| Formula | Symmetry | System | Functional | Remark | Result | lab value |
|---|---|---|---|---|---|---|
| SZn | R3m | Ag_Zn (site 3 of 4), 1-in-16 replacement | DFT-PBE | doubtful: the moment doesn't fit the electron count, so bands are partly filled on this k-mesh | net μ_spin per cell 0.555 Bohr magnetons; maximum spin magnetic moment on a single atom 0.113 Bohr magnetons | - |
| CuPd | R-3m | - | DFT-PBE | doubtful | density of states N(E) averaged over approximately EF ± 0.4 eV 0.627 states/eV per atom | - |
| W3GeSi5 | Cm | Al substituting for Si (site 1 of 5), 1 in 15 | DFT-PBEsol | - | energy of substitution 0.2 eV | - |
| MoS₄Ta | P6̄m2 | - | PBE+D3(BJ) | - | length of lattice vector a 3.227 Å; c-axis lattice parameter 12.01 Å | - |
| AsGaInSb | P3m1 | Cuᵢ×, 36-site supercell, all Δμ = 0 relative to the elemental phases | PBE+D3(BJ) | doubtful: it includes the strain energy of another functional's geometry | defect formation enthalpy ΔHf 2.0 eV | - |
| Pb₃Se₂SnTe₂ | C2/m | (100)-oriented surface, 21.6 Å thick layer | HSE06@PBE | - | electron affinity 3.6 eV | - |
| AlNi₃Zn₂ | P4/mmm | (101)-oriented surface, 10.7 Å thick layer | DFT-PBE | - | work function Φ 4.2 eV | - |
| As₄I₃P₃ | Cm | nanosheet, 2L | PBE+D3(BJ) | doubtful: the gap is so narrow that the bands may be crossed or inverted | computed Eg^dir 0.026 eV | - |
| fluorite-type Al2Cu | Fm-3m | Ge substituting for Al, 25% Ge | DFT (LDA) | - | density of states N(E) averaged over approximately EF ± 0.4 eV 0.258 states/eV per atom | - |
| collapsed tetragonal As₂CaFe₂ | I4/mmm | - | PET-OMat-S (machine-learned potential) | - | formation energy per atom -0.5 eV/atom | - |
| Ge₂N₈Si₃Sn | Pm | Sn_Si× (site 3 of 3), 28-site supercell, all Δμ = 0 relative to the elemental phases | MACE-MPA-0 (machine-learned potential) | - | defect formation enthalpy ΔHf 2.9 eV | - |
| Nb2WMoO8 | Pmmm | As substituting for O (next to 1 Nb and 2 W), 4.17% As | DFT-PBE | - | density of states N(E) averaged over approximately EF ± 0.4 eV 0.466 states/eV per atom | - |
| TaGe2 | P6222 | (0001) surface, 6.7 Å film | DFT-PBE | doubtful: it includes the strain energy of another functional's geometry | surface energy σ 1.8 J m⁻² | - |
| Al₃Pt₂Ru | P2/m | - | SCAN | - | density of states N(E) averaged over approximately EF ± 0.4 eV 0.285 states/eV per atom | - |
| O₃Y₂ | Pccn | (010)-oriented surface, 18.2 Å thick layer | rSCAN | doubtful: it includes the strain energy of another functional's geometry | surface energy σ 0.8 J m⁻² | O3Y2 (cubic, Ia-3): mean surface energy 1.66 J/m² (surface enthalpy) |
| O₄RuTi | Cmmm | - | DFT-PBE | - | mean atomic volume 11 Å³ per atom | - |